Si(nPr)Cl3 adsorbed on amorphous Si2N2O with 1.7 NH2, 3.4 OH and 3.4 NH per nm², undissociated, 0.85 molecules/nm² by r2SCAN+rVV10 (remark: one small patch, and a learned potential made the glass; the surface is metastable, as it has a lower form) → shortest adsorbate-surface Cl(ads)···H(surf) contact (non-bonded) 2.64 Å, largest change in Si-Cl bond length on adsorption 0.011 Å
SiCl4 adsorbed on 4H-SiC(000-1) with monolayer H termination of the top C atoms, undissociated, 1.02 molecules/nm² by r2SCAN+rVV10 → shortest adsorbate-surface Cl(ads)···H(surf) contact (non-bonded) 2.96 Å, largest change in Si-Cl bond length on adsorption 0.001 Å
SiMe3Cl adsorbed on α-cristobalite SiO2(101) with 4.9 Si-CH3 per nm², undissociated, 0.61 molecules/nm² by r2SCAN+rVV10 → shortest adsorbate-surface Cl(ads)···H(surf) contact (non-bonded) 2.84 Å